Simulation summary

Calculations on EuKPS4 (No. 62) with r²SCAN+rVV10 shifted to the HSE06 gap yield a n_a(589 nm) of 2.15, a refractive index n along [010] at λ = 589 nm of 2.27 and a n_c(589 nm) of 2.24.